{"formula": "KAgC2", "sg": "#123", "case": "(110) surface, 9.0 Å film", "xc": "TASK", "ionization potential [eV]": 5.0}